Calculated properties

monoclinic HfO2, nearest-neighbor La_Hf–F_O pair, charge +1, spin 1/2, on the O site with 3 Hf at a mean 2.08 Å, about C1 symmetry, nucleus: Hf with 7 O at 2.01 to 2.32 Å, 2.11 Å from the atom with the most spin; r2SCAN on HSE06 geometries (remark: the isotropic part lacks core polarization); Hf-177 isotropic HFCC: -20.3 MHz; ¹⁷⁷Hf anisotropic hyperfine parameter b (A∥ = a + 2b): 1.25 MHz